Computed values

compound; functional; d_min (film–substrate) [Å]; interface dipole [eV]
cubic HfC(100)/wurtz-stannite AgCd2GaS4(010); r2SCAN+rVV10; 2.40; -1.09